Simulation summary

Q: What does DFT-r2SCAN give for trigonal SrRuTeO6 in P312, no. 149 (remark: doubtful)?
A: The effective mass of electrons is 3.31 m0.